Calculated properties

formula	symmetry	theory	result
Ba2NF	#166	derived from HSE06, and from the study of self-trapping (r²SCAN, with the carrier's self-interaction removed), with any spin-orbit correction	computed band gap, with any spin-orbit shift, less the depth of the self-trapped hole's level 0.98 eV
Ir2MgSi	#225	r2SCAN meta-GGA	bulk modulus 238 GPa